Simulation summary

## reaction Si(CH3)(N(C(CH3)(NCH(CH3)2))(CH(CH3)2))* → SiN(C(CH3)(NCH(CH3)2))(CH(CH3)2)* + CH3* on Cu(111)
RPBE//rev-vdW-DF2 results
remark: not checked against measurements
reaction energy with each species adsorbed separately: 0.54 eV

## attack of HF2⁻, accompanied by NH4⁺, that cleaves the Ti–O bond of Ti(OH)3-OTi(OH)3 (a molecular model of TiO2) in water, 3 more waters included explicitly, 1 mol dm⁻³ etchant with its components already associated, metal first takes up the new ligand
B3LYP-D4/C-PCM results
remark: this method missed its lab check; the metal has fewer neighbors than in many solids, so may react far more easily than its film; the metal may hold too few waters; ωB97M-V's barriers on metals are below measured ones; forms with a further bridge, which can be much lower, were left out
free energy rise between the two structures that determine the ωB97M-V barrier (25 °C): 60.7 kJ/mol

## a 2-atom Nb cluster on monolayer MoS2, lowest flat-lying form
r2SCAN+rVV10 results
r_min(Nb-Nb) within the cluster: 2.43 Å
nearest-neighbor distance to a surface S atom: 2.28 Å
Σq_Bader over the cluster atoms: 1.82 e
sum of the Hirshfeld spin moments of the cluster atoms: 0.0 Bohr magnetons
adhesion energy from a single-point free-cluster reference at the supported geometry (positive if bound): 4.33 eV

## Si0.5Ge0.5(100)-2×1 with one H saturating the dangling bond of each dimer atom, etch step (*Ge)(*GeH)(*Si)SiH + H2O(g) → (*GeH)(*Si)SiH(OH) + *GeH (H2O breaking the Si-Ge back bond), silicon atom with starting bonds of 1.49 Å to hydrogen, 2.36 Å to silicon and 2.40 and 2.45 Å to germanium, losing the 2.40 Å bond, 1.22 nm² simulation cell
HSE06-D3(BJ)//r2SCAN+rVV10 with a ωB97M-V cluster correction results
remark: r2SCAN+rVV10 missed its lab check on barriers; one random arrangement of the alloy
activation energy from the adsorbed state: 1.54 eV
ΔE‡ measured from the separated reactants: 1.29 eV
reverse barrier: 1.23 eV
overall activation energy (maximum energy increase from any state to any subsequent state): 1.54 eV

## Lu-doped monoclinic ZrO2 (P21/c) with Lu on 6.25% of cation sites and charge-compensating vacancies on 1.56% of O sites, coherent with the (001) plane of the polar phase at -2% biaxial strain, in its own most stable orientation, one SQS supercell (Zr30Lu2O63)
r2SCAN+rVV10 results
Born effective charge Z* of Lu (average): 3.84 e
Born effective charge Z* of Zr (average): 5.28 e
Born effective charge Z* of O (average): -2.64 e

## gas-phase dissociative ionization e⁻ + Rh(hfac) → Rh + hfac⁺ (rearranged) + 2 e⁻, hfac: hexafluoroacetylacetonato
PBE0-D3(BJ)//ωB97X-D3(BJ) results
remark: not checked against measurements; a ground state's spin is unsure; an atom's spin-orbit lowering may be too small
thermochemical threshold at 0 K: 13.69 eV

## In2O3 in the amorphous state, In atom (bonded to 5 O; to 4 O without the defect; 2.64 Å from the defect) at interstitial H (charge -1; as a hydroxyl; nearest metals In at 2.6 Å, In at 2.7 Å, In at 2.8 Å, In at 2.8 Å and In at 3.1 Å)
r2SCAN meta-GGA results
remark: such values missed their lab check, which had only other elements; a learned potential made the glass; it may ionize in a larger cell; metals trap two of the electrons, and in HSE06 such forms are almost never as stable as charge +1; includes a lasting rearrangement of the glass; the sign means little, as η is near 1
¹¹⁵In nuclear quadrupole coupling constant (C_Q): 186 MHz
quadrupolar asymmetry parameter ηQ: 0.91

## low-density amorphous InGaZnO4 (4.75 g/cm³), O atom (neighbours Ga at 1.86 Å (which has 4 O), Ga at 1.86 Å (3 O), In at 2.11 Å (5 O); 2.97 Å from the defect) at interstitial H (charge -1; as H on metal; nearest metals Ga at 1.5 Å and In at 3.3 Å)
HSE06 on r2SCAN geometries results
remark: such values missed their lab check; a learned potential made the glass; usually not the lowest form at this charge
oxygen-17 quadrupolar coupling C_Q: 5.15 MHz
quadrupolar asymmetry parameter ηQ: 0.20

## gaseous Ir(C2H4)(CO)⁺, singlet, cation of: carbonyl(ethylene)iridium
r2SCAN-D4//ωB97X-D3(BJ) results
singlet–triplet electronic energy gap (ET − ES): 0.60 eV

## bare Ru(0001), surface Ru atom (bonded to 9 Ru, and to C of the adsorbate; level with the adsorbate-free surface's top heavy atom; one of 4 alike) beside reacted Cr(CO)6 (split into C4CrO4 (on Ru) and 2 × CO (on Ru)), coverage 0.99 per nm²
r2SCAN ΔSCF on r2SCAN+rVV10 geometries results
remark: its lab check passed, but had no case like this; other products may be lower
binding energy of the Ru 3d5/2 photoemission line (zero at the Fermi level, calibrated using one measured line): 279.60 eV
binding energy offset of the ruthenium 3d5/2 photoemission peak from the substrate's own peak: -0.39 eV
initial-state contribution to the Ru 3d5/2 core-level shift relative to the substrate peak: -0.35 eV
Ru 3d5/2 core-level shift from the substrate line (final-state part only): -0.04 eV

## monoclinic P21/c HfO2 doped with 18.8% Ge on the cation sites, stress-free, Hf26Ge6O64 SQS supercell, one configuration
r2SCAN meta-GGA results
remark: not checked against measurements; the monoclinic phase is strongly distorted
computed E_gap (counting any defect levels): 4.14 eV

## diffusion of the interstitial N along the Σ5 (310)[001] symmetric tilt grain boundary in L12 Al3Sc
RPBE results
remark: not checked against measurements
defect segregation energy, E_seg, from the Al3Sc bulk to the boundary (negative for attraction): -1.02 eV

## gaseous TaCl4(O2CH), name: tetrachloro(formato)tantalum
ωB97X-D3(BJ) results
shortest distance from the central tantalum atom to a ligand chlorine atom: 2.265 Å
max. central atom-ligand distance d(Ta-Cl): 2.313 Å
center–ligand internuclear distance R(Ta–O): 2.172 Å
smallest angle between two Ta–Cl bonds at the same Ta atom: 93 °
maximum Cl–Ta–Cl valence angle: 169 °
smallest ∠(Cl–Ta–O): 85 °

## amorphous Si3N4 with 4.3×10¹⁴ cm⁻² NH2 and 4.3×10¹⁴ cm⁻² NH, bis(2,4-dimethylpentadienyl)ruthenium adsorbed on a full inhibitor layer of acetylacetone (enol) (bound by Hacac + NH2* → C5H7O2* + NH3; 3.4 per nm²), less one molecule per cell,, supercell area 1.16 nm², p_gas = 10 Pa
transition-state theory on ωB97M-V//r2SCAN+rVV10 results
remark: not checked against measurements; one patch of a glass that a learned potential made; the slab has a lower form; with estimated vibrations
log10(θ) at adsorption-desorption equilibrium for the intact molecule, 250 °C, reactions ignored: -6.6

## the gas-phase abstraction Rh(acac)(cod) + H → Rh(CH3C(O)CHC(CH2)O)(cod) + H2, acac: acetylacetonate, cod: 1,5-cyclooctadiene
PW6B95-D3(BJ)//ωB97X-D3(BJ) results
remark: the same calculation in ωB97M-V missed its lab check on transition metals' reaction enthalpies
heat of reaction ΔH at 298 K: -43.7 kJ/mol

## the gas-phase dissociative ionization e⁻ + EtSH → CH2CH2SH⁺ (rearranged) + H + 2 e⁻, parent molecule: ethanethiol
PBE0-D3(BJ)//ωB97X-D3(BJ) results
remark: not checked against measurements
thermochemical threshold at 0 K: 10.80 eV

## B19 AuCd (space group Pmma), Fuchs–Sondheimer p = 0, no grain-boundary scattering, averaged over orientations
r2SCAN + a Boltzmann size-effect model results
remark: not checked against measurements; its bulk resistivity comes from a calculation that missed its lab check
line resistivity at 295 K (5 nm CD, aspect ratio 1): 25.8 μΩ·cm
line resistivity at 295 K (10 nm CD, aspect ratio 1): 16.7 μΩ·cm
line resistivity at 295 K (20 nm CD, aspect ratio 1): 12.0 μΩ·cm
line resistivity at 295 K (50 nm CD, aspect ratio 1): 9.33 μΩ·cm

## non-crystalline In-Zn oxide of metal composition In:Zn = 1:3, Zn atom (bonded to 5 O at 2.06 to 2.14 Å), defect-free quenched configuration #4
r2SCAN meta-GGA results
remark: such values missed their lab check; a learned potential made the glass
⁶⁷Zn C_Q: 14.3 MHz
quadrupolar asymmetry parameter ηQ: 0.19

## pair of neutral Rh and Ir atoms in vacuum, lowest state found, referenced to the free atoms
scalar-relativistic ωB97M-V results
remark: not checked against measurements
pair interaction energy at an interatomic distance of 0.4 Å: 7804.7 eV
pair interaction energy at an interatomic distance of 0.45 Å: 5405.9 eV
pair interaction energy at an interatomic distance of 0.5 Å: 3835.1 eV
pair interaction energy at an interatomic distance of 0.6 Å: 2082.0 eV
pair interaction energy at an interatomic distance of 0.7 Å: 1194.3 eV
pair interaction energy at an interatomic distance of 0.8 Å: 694.1 eV

## gas-phase dissociative ionization e⁻ + MoO2(OMe) → MoO(OMe)⁺ + O + 2 e⁻
r2SCAN-D4//ωB97X-D3(BJ) results
remark: not checked against measurements
thermochemical threshold at 0 K: 14.29 eV

## monoclinic zirconia (space group P21/c), H_i–H_i pair, charge 0, C1 symmetry, local vibrational mode: the highest of 4, mainly a stretch of H-H
r2SCAN meta-GGA results
deuterium isotope shift of the vibrational frequency in the harmonic approximation (both defect H atoms replaced by D): -1245.6 1/cm
H/D wavenumber ratio in the harmonic approximation on deuteration of both of the defect's hydrogen atoms: 1.414

## gaseous AlOCl2, name: dichlorooxoaluminium
ωB97M-V//ωB97X-D3(BJ) results
contribution of oxygen 2p atomic orbitals to the molecular orbital that loses an electron on vertical ionization: 93 %
root-mean-square (RMS) radius of the orbital from which the electron is removed in vertical ionization: 1.0 Å

## a stack of MoSe2, WSe2 and WSe2 (bottom to top) in AbA BaB CbC stacking, sites lettered from the bottom, anions in capitals, strained to a common lattice
rev-vdW-DF2 results
remark: not checked against measurements
valence band edge referenced to the upper vacuum level: -5.109 eV
CB edge position vs. top vacuum level: -4.039 eV

## diamond-cubic germanium, Ru_Ge center
r2SCAN with HSE06 band edges results
remark: an unsure finite-size correction; spin-orbit coupling matters here, and is left out; less sure for a partly filled d or f shell; this method missed its lab check
(−1/0) acceptor level above the valence band: 0.58 eV
(−1/0) acceptor level below the conduction band: 0.18 eV